[r²SCAN+rVV10] C8H12Cl4FeN6 (space group P-1): electron density of states mass = 9.8 m_e, effective density of conduction states at 300 K = 7.8e+20 per cm³, distance to the next conduction band of its spin = 0.15 eV, hole mass = 14 m_e, hole density of states mass = 9.9 m_e, effective density of valence states at 300 K = 7.8e+20 per cm³
[r²SCAN+U] RaV2O5 (space group Pmmn): electron density of states mass = 12 m_e, effective density of conduction states at 300 K = 1.1e+21 per cm³, distance to the next conduction band of its spin = 0.02 eV, hole mass = 9.6 m_e, hole density of states mass = 15 m_e, effective density of valence states at 300 K = 1.4e+21 per cm³
[r²SCAN+rVV10] C8H7N5O2 (space group P-1): electron density of states mass = 8.0 m_e, effective density of conduction states at 300 K = 5.6e+20 per cm³, distance to the next conduction band = 0.14 eV, hole mass = 9.5 m_e, hole density of states mass = 10 m_e, effective density of valence states at 300 K = 8e+20 per cm³
[r²SCAN+rVV10] Cs3YSb2 (space group Ibam): electron density of states mass = 0.52 m_e, effective density of conduction states at 300 K = 9.4e+18 per cm³, distance to the next conduction band = 0.26 eV, hole mass = 0.74 m_e, hole density of states mass = 1.1 m_e, effective density of valence states at 300 K = 2.9e+19 per cm³
[r2SCAN] LuScO3 (space group Pnma): electron density of states mass = 4.6 m_e, effective density of conduction states at 300 K = 2.5e+20 per cm³, distance to the next conduction band = 0.00 eV, hole mass = 2.5 m_e, hole density of states mass = 4.7 m_e, effective density of valence states at 300 K = 2.6e+20 per cm³
[r²SCAN+U+rVV10] Co(H2SeO3)2Cl2·2H2O (space group P21/c): electron density of states mass = 8.2 m_e, effective density of conduction states at 300 K = 5.9e+20 per cm³, distance to the next conduction band of its spin = 0.00 eV, hole mass = 22 m_e, hole density of states mass = 17 m_e, effective density of valence states at 300 K = 1.7e+21 per cm³
[r²SCAN+rVV10] C30H10Eu4O26 (space group P-1): electron density of states mass = 8.1 m_e, effective density of conduction states at 300 K = 5.8e+20 per cm³, distance to the next conduction band of its spin = 0.00 eV, distance to the conduction bottom of the other spin = 2.61 eV, hole mass = 6.7 m_e, hole density of states mass = 6.0 m_e
[r²SCAN+U] Sr3BiMn2Ti2O12 (space group C2/m): electron density of states mass = 5.0 m_e, effective density of conduction states at 300 K = 2.8e+20 per cm³, distance to the next conduction band of its spin = 0.01 eV, hole mass = 1.2 m_e, hole density of states mass = 3.7 m_e, effective density of valence states at 300 K = 1.8e+20 per cm³